Calculated properties

[r2SCAN+rVV10 with HSE06 band edges] SrBiO3(10-1)/AlSb(110) heterostructure: Ev(SrBiO3) - Ev(AlSb) = -0.98 eV, Ec(SrBiO3) - Ec(AlSb) = -1.45 eV